Calculated properties

Compound & Space group & Case & Functional & Remark & Reciprocal of the direction-averaged inverse hole effective mass [m₀] & observed \\
\hline
LaYGa$_2$O$_6$ & I-42m, No. 121 & - & r2SCAN+rVV10 & - & 0.863 & - \\
Ga$_4$TeSe$_3$ & P3m1, No. 156 & +0.75% axial strain in the [1-100] direction & PBE+D4 & - & 0.124 & - \\
zinc blende CuCl & F-43m, No. 216 & - & r²SCAN & - & 1.012 & hole mass 2 m_e \\
Sr$_2$TiSnO$_6$ & P4mm, No. 99 & - & TPSS & - & 1.066 & - \\
MgCd2ZnO4 & R3m & - & LDA & doubtful: the gap is so narrow that the bands may be inverted & 0.185 & - \\
ZrSnS$_4$ & P-3m1, No. 164 & - & rev-vdW-DF2 & - & 0.746 & - \\
InGaAl2O6 & R3 & - & SCAN & doubtful & 1.698 & - \\
ScCuZr$_2$O$_6$ & I-42m, No. 121 & - & PBEsol & doubtful & 2.899 & - \\